ErCd2 (P6/mmm) | r2SCAN | modulus of rigidity: 36 GPa | Young's modulus: 91 GPa